Calculated properties

a mean-field microkinetic model on r²SCAN+rVV10//rev-vdW-DF2 (worse than guessing on published processes) predicts that thermal ALD Rh on Rh(111), pulse sequence [RhCl(CO)2]2 → CH3CH2OH (doses: 10 Pa for 2 s then 100 Pa for 10 s, with 5 s purges) (remark: this model missed its lab check; the model has no sink for the precursor's carbon, so any that stays limits growth; the slab's lower magnetic state isn't used; unlimited, CVD-like growth from an endless supply of gas; growth may be false, as it's under a layer whose volatility is assumed) has a net Rh gain per ALD cycle at a substrate temperature of 300 °C of 0.41 atoms/nm².